Simulation summary

According to r2SCAN meta-GGA, an O atom (bonded to 2 In and 1 Ga; 3.00 Å from the defect) at an O vacancy holding two H (charge +2; as one H on metal and a hydroxyl; the missing O was bonded to 3 In and 1 Ga; nearest metals In at 2.1 Å, In at 2.2 Å, Ga at 2.4 Å, In at 2.4 Å and Ga at 3.7 Å) in a-InGaZnO (In:Ga:Zn = 3:2:1) (remark: such values missed their lab check; a learned potential made the glass) has a ¹⁷O QCC (C_Q) of 5.12 MHz and an EFG asymmetry parameter η of 0.54.